the manganese aluminum(1 0 1) surface (No. 123) (8.5 Å film) was studied in HISS, where its magnetization M equals 1.9 Bohr magnetons per atom.
Within BEEF-vdW, intermetallic FeCo4Ni3 (No. 6) is found to have a magnetization M of 1.4 Bohr magnetons per atom.
intermetallic MnFe4PtNi2 (No. 8) was studied in PBEsol, where its magnetization M equals 1.9 Bohr magnetons per atom.
the LaCrOSe2(0 1 0) surface (No. 12) (7.7 Å film) was studied in LDA, where its magnetization M equals 0.7 Bohr magnetons per atom.
Within HISS, the (100) surface of Fe3N2 (Pnma) (11.4 Å film) is found to have a magnetization M of 1.5 Bohr magnetons per atom.
The (11-20) surface of TiVN (titanium vanadium nitride) (No. 156) (8.7 Å film) was studied in PBEsol, where its magnetization M equals 0.1 Bohr magnetons per atom.
A (001) surface slab of intermetallic NiAu (about 14 Å thick, with Ag for the outermost Au) was studied in r2SCAN, where its magnetization M equals 0.3 Bohr magnetons per atom.
Within WC, the La2Mn2O3Se2(1 0 0) surface (No. 139) (8.1 Å film) (remark: not the ground state) is found to have a magnetization M of 0.8 Bohr magnetons per atom.
Within HISS, the intermetallic CoPdNi(1 0 0) surface (No. 12) (10.6 Å film) is found to have a magnetization M of 1.2 Bohr magnetons per atom.
Within HSE06, the intermetallic PdNi2(10-10) surface (No. 164) (6.7 Å film) is found to have a magnetization M of 0.8 Bohr magnetons per atom.
Within HSE06, the (110) surface of Fe3Co2Ni (P4mm) (6.9 Å film) is found to have a magnetization M of 2.3 Bohr magnetons per atom.
Within PBEsol, the intermetallic HfTa5Mn6(0 1 0) surface (No. 65) (12.9 Å film) is found to have a magnetization M of 0.2 Bohr magnetons per atom.
KVH2Cl2 (No. 123) was studied in N12, where its magnetization M equals 0.3 Bohr magnetons per atom.
The (1 0 0) surface of SrFeRhAs2 (strontium iron rhodium arsenide) (No. 119) (7.9 Å film) was studied in r²SCAN+rVV10, where its magnetization M equals 0.4 Bohr magnetons per atom.
A (11-20) surface slab of LiCeCu2P2 (lithium cerium copper phosphide) (about 8 Å thick, with Y for the outermost Ce) was studied in PBEsol, where its magnetization M equals 0.1 Bohr magnetons per atom.
Within r2SCAN, the (100) surface of Rb2NiBr5 (I4mm) (11.1 Å film) is found to have a magnetization M of 0.1 Bohr magnetons per atom.
the intermetallic CoPd2(0 0 1) surface (No. 71) (4.0 Å film) was studied in PBEsol, where its magnetization M equals 1.0 Bohr magnetons per atom.
Within SOGGA, intermetallic Co4Fe3Ni (No. 115) is found to have a magnetization M of 1.8 Bohr magnetons per atom.
Within r2SCAN, the intermetallic ZrNbMn4(10-10) surface (No. 164) (8.3 Å film) is found to have a magnetization M of 1.4 Bohr magnetons per atom.
intermetallic Fe2CrMn (No. 71) was studied in GAM (remark: doubtful), where its magnetization M equals 1.4 Bohr magnetons per atom.
An isolated sheet of MnIrCl6 (manganese iridium chloride) (No. 5) (2 layers) was studied in HLE17, where its magnetization M equals 0.5 Bohr magnetons per atom.
Within HSE06, a (100) film of FeSb2O6 (about 9 Å thick, with S for the outermost O) is found to have a magnetization M of 0.4 Bohr magnetons per atom.
A (100) surface slab of intermetallic SrMg2Ir2 (about 11 Å thick (on the ordered crystal's own axes), with Ru for the outermost Ir) was studied in r2SCAN, where its magnetization M equals 0.2 Bohr magnetons per atom.
Within PBEsol+SOC, the (100) surface of PrCuSb2 (P4/nmm) (4.3 Å film) is found to have a magnetization M of 0.6 Bohr magnetons per atom.